DFT results

[r²SCAN] Y-doped wurtzite Al0.75Sc0.25N with Y on 16.7% of cation sites, (0001) film, -2% biaxial strain, Al28Sc12Y8N48 SQS cell, homogeneous polarization switching via the h-BN-like structure (remark: the same calculation in r2SCAN+rVV10 missed its lab check; real films switch at far lower fields): forward-switching intrinsic E_c, from the steepest gradient of the energy–polarization path = 31.2 MV/cm, intrinsic coercive field from the maximum slope of the switching path, backward = 31.6 MV/cm